Computed values

We ran RPBE on rescaled r2SCAN geometries on N bound to the Si vacancy in cubic Mo3Si (Pm-3n, cubic) (N neighboring 4 Mo, after a single Mo hop from its own site to one normally held by Si) (remark: not checked against measurements) and found that its vacancy trapping energy of interstitial nitrogen neglecting zero-point energy (positive when trapping is favorable) is 2.14 eV and its E_b(N–vacancy) for interstitial N (positive = bound, incl. r²SCAN ZPE) is 2.15 eV. When N bound to the Ni vacancy in cubic NiSi2 (Fm-3m, cubic) (nearest neighbors of N: 3 Si) is calculated with RPBE on rescaled r2SCAN geometries (remark: not checked against measurements), the vacancy trapping energy of interstitial nitrogen neglecting zero-point energy (positive when trapping is favorable) is 1.07 eV and the E_b(N–vacancy) for interstitial N (positive = bound, incl. r²SCAN ZPE) is 1.08 eV.